Task: estimate the r2SCAN meta-GGA result for Na2MnVBr6 (R3, rhombohedral).
Answer: atomic volume 26.6 A^3/atom

Task: estimate the GGA-PBE result for SmPdSb (P6_3mc, hexagonal).
Answer: formation enthalpy -1.08 eV atom⁻¹